Simulation summary

According to PBE, a sheet of MoS2 (+1% biaxial strain in its plane) has an ionization potential of 5.85 eV.
At the RPBE level, an atomically thin sheet of GaTe shows an ionization potential of 5.19 eV.
At the PBE level, a sheet of InSbSe3 (on the lattice of BiSbSe3) (remark: doubtful) shows an ionization potential of 5.90 eV.
At the r²SCAN level, an atomically thin sheet of SnS shows an ionization potential of 4.61 eV.
At the LAK level, a sheet of ZrSSe (remark: doubtful) shows an ionization potential of 6.44 eV.
At the HSE06 level, an atomically thin sheet of Sn$_2$SSe shows an ionization potential of 4.44 eV.
At the PBEsol level, an atomically thin sheet of Hf$_2$SnS$_3$Se$_3$ (ε$_{biax}$ = -1.5% in plane) (remark: doubtful) shows an ionization potential of 6.04 eV.
At the r²SCAN level, an atomically thin sheet of In$_2$SeS (remark: doubtful) shows an ionization potential of 6.33 eV.
At the LDA level, an atomically thin sheet of ScTeCl shows an ionization potential of 7.03 eV.
According to PBEsol, an atomically thin sheet of ScAsSe$_2$Te (keeping the ScSbSe$_2$Te lattice) (remark: doubtful) has an ionization potential of 6.38 eV.
According to HSE06, an atomically thin sheet of NbSeI$_2$ has an ionization potential of 5.84 eV.
According to PBEsol, an atomically thin sheet of InGaSSe has an ionization potential of 5.84 eV.
According to PBEsol, an atomically thin sheet of ZrSnS$_4$ (in-plane uniaxial ε = +1.6%, ⊥ shortest lattice translation) has an ionization potential of 6.50 eV.
According to PBE, an atomically thin sheet of MoTe$_2$ has an ionization potential of 4.80 eV.
According to PBEsol+SOC, a sheet of WSeS (remark: doubtful) has an ionization potential of 5.06 eV.
According to PBEsol, a sheet of Hg3AsSe4I (+0.5% biaxial strain in its plane) (remark: doubtful) has an ionization potential of 5.73 eV.